Simulation summary

C1b MnNiSb, transition: Curie
functional: PBE linear response
Weiss temperature from linear-response exchange parameters: 1221 K
experiment: Curie-Weiss temperature = 910 K